Task: estimate the r²SCAN result for Ga6PN2As3 in P31m.
Answer: E<sub>f</sub> -0.28 eV/atom

Task: estimate the PET-MAD-S 1.6 (machine-learned potential) result for Al<sub>2</sub>Ga<sub>4</sub>P<sub>2</sub>As<sub>3</sub>Sb in Cm, No. 8.
Answer: E<sub>f</sub> -0.44 eV/atom

Q: What does MS2 give for Cs<sub>2</sub>PbSnBr<sub>2</sub>Cl<sub>4</sub> in I4/mmm, No. 139 (remark: doubtful: it includes the strain energy of another functional's geometry)?
A: The E<sub>f</sub> is -1.51 eV/atom.

Task: estimate the GGA-PBEsol result for SnPbSi<sub>2</sub>S<sub>6</sub> in R3, No. 146.
Answer: E<sub>f</sub> -0.41 eV/atom

Task: estimate the r²SCAN result for Sn3Ge3Se3Te2S in Amm2 (remark: doubtful: it includes the strain energy of another functional's geometry).
Answer: E<sub>f</sub> -0.19 eV/atom

Task: estimate the LDA result for Ga<sub>2</sub>AsP in Cm, No. 8 (remark: doubtful: it includes the strain energy of another functional's geometry).
Answer: E<sub>f</sub> -0.34 eV/atom

Task: estimate the r²SCAN result for Zr<sub>6</sub>FeS<sub>2</sub> in P-62m, No. 189.
Answer: E<sub>f</sub> -0.77 eV/atom

Task: estimate the r²SCAN+D3(BJ)-ATM result for ScInN2 in P3m1.
Answer: E<sub>f</sub> -1.03 eV/atom